Calculated properties

crystal & space group & theory & result \\
\hline
MgBe2Te3 & Cc & r²SCAN+rVV10 & density 4.56 g/cm3; energy relative to competing phases 44 meV/atom; cohesive energy 3.44 eV per atom \\
Ag2ZnSiTe4 & I-4 & r²SCAN with spin-orbit coupling & electronic band gap Eg at the r²SCAN+SOC level 0.95 eV \\